Calculated properties

Calculations on a (110)-oriented Mn₃MoTi₂ surface in P4/mmm, No. 123 (thickness t = 8.3 Å) with PBEsol yield a N(E) within ~0.2 eV of EF of 0.998 states/eV per atom, a DOS spin polarization near EF of -22.69 % and a largest local spin magnetic moment μ_spin of 1.869 μ_B. Calculations on vanadium incorporated on the Mo sublattice in MoNb₃Ru in C2/c, No. 15 (on 1 of 6 sublattice sites) with r2SCAN yield a N(E) within ~0.4 eV of EF of 0.475 states/eV per atom. Calculations on Cu₁₁Hf₄Ni in Cm, No. 8 with PBEsol yield a N(E) within ~0.4 eV of EF of 0.479 states/eV per atom and an E_mix (ref. HfNi₃ and HfCu₃, both Pmmn) of -0.428 meV atom⁻¹. Calculations on HgSnTe₄Tl₂ in I-42m, No. 121 with r2SCAN+rVV10 (remark: doubtful: it includes the strain energy of another functional's geometry) yield an E_f of -0.3 eV per atom. Calculations on a (100)-oriented Br₄K₂Sn surface in C2/m, No. 12 (thickness t = 12.4 Å) with HSEsol yield a calculated minimum direct band gap of 3.720 eV. Calculations on a Zn_Co center in Heusler Co₂FeGa (doped with 25% zinc) with MS-PBEl yield a N(E) within ~0.4 eV of EF of 0.451 states/eV per atom, a DOS spin polarization near EF of -25.10 %, a net spin magnetisation per cell of 9.789 μ_B and a largest local spin magnetic moment μ_spin of 2.846 μ_B. Calculations on the (100) surface of CeRuSiH in P4/nmm (8.3 Å film) with BEEF-vdW yield a N(E) within ~0.2 eV of EF of 1.318 states/eV per atom, a DOS spin polarization near EF of 55.42 % and a largest local spin magnetic moment μ_spin of 0.673 μ_B. Calculations on AsAtSr₂ in R-3m, No. 166 with PBEsol yield a second-order elastic constant C44 of 17.45 GPa, an isotropic Poisson ratio (VRH) of 0.249, a polycrystalline longitudinal sound velocity of 3.125 km/s, an aggregate shear-wave velocity VS of 1.805 km/s and a ΘD (elastic) of 180.8 K. Calculations on a Bi_Se center in Be₃Se₄Zn in P-43m, No. 215 (on 1 of 32 sublattice sites) with r2SCAN+D3(BJ) yield a substitutional energy of 3.9 eV. Calculations on Zr6MoAg in C2/m with r2SCAN yield an E_f of 0.0 eV per atom. Calculations on a two-dimensional structure of BrH₄P in P4/nmm, No. 129 (number of layers: 1) with HISS yield a calculated band gap Eg of 5.9 eV. With PBE0+SOC, we obtain for Bi₂Sr₃ in R-3, No. 148 (remark: doubtful: the k-mesh, or the interpolation on it, may be too coarse) a calculated largest Eg near the Fermi energy of 0.592 eV and a calculated highest occupied to lowest unoccupied eigenvalue gap of 0.592 eV. With HSE06, we obtain for TaMo3C4 in Pm-3m a calculated band gap Eg of 0.0 eV. With vdW-DF-cx, we obtain for a two-dimensional structure of Cl₃Co an ionization potential (IP) of 6.4 eV. With PET-MAD-S 1.6 (machine-learned potential), we obtain for a (10-10)-oriented NiAs-type NiPo surface (thickness t = 7.2 Å) a surface formation energy of 0.6 J m-2. With r2SCAN, we obtain for a V_As⁰ center (4-fold site) in As₃Be₄Na in P4/mmm, No. 123 (supercell of 64 atoms) an average outward displacement of the defect's nearest neighbors of -0.066 Å and a largest displacement of a host atom of 0.175 Å. Calculations on Pt2CoNi3Cu6 in Cm with MACE-MPA-0 (machine-learned potential) yield a mean atomic volume of 12 Å³ per atom. Calculations on Ga₂RuY₆ in P31m, No. 157 with HSE06 (remark: doubtful: the average over energy may be far from the value at the Fermi level itself, and can even change the other way) yield a N(E) within ~0.4 eV of EF of 0.720 states/eV per atom. Calculations on a neutral Ga-on-C antisite (site 2 of 2) in Ti5Ga2C3 in R-3m (40-atom cell, from the pure elements) with r2SCAN yield an energy of formation of 5.3 eV. Calculations on a Ta_Ru center in Al₃Ru₂ in I4/mmm, No. 139 (on 1 of 10 sublattice sites) with mBEEF (remark: doubtful: it includes the strain energy of another functional's geometry) yield a substitutional energy of 2.3 eV. Calculations on Ba substituting for Sr in SrCa2WN4 in Pmn21 (1 in 4) with PBEsol yield a substitutional energy of 0.3 eV. With LDA, we obtain for a Sn_Ge center in GeLaZr in I4/mmm, No. 139 (on 1 of 10 sublattice sites) a N(E) within ~0.4 eV of EF of 1.257 states/eV per atom. With LDA, we obtain for a two-dimensional structure of ordered MoS₀.₅Te₁.₅ in Pmn2₁, No. 31 (N = 2 layers) (remark: doubtful) an electron affinity of 3.9 eV. With HSE06, we obtain for a (11-20)-oriented AsBNb₂ surface in P6₃/mmc, No. 194 (thickness t = 5.0 Å) a workfunction of 4.2 eV.